When Cu2GaAlTe4 [I-42m] is calculated with r2SCAN+D3(BJ)-ATM, the V/N is 27.0 Å³/atom.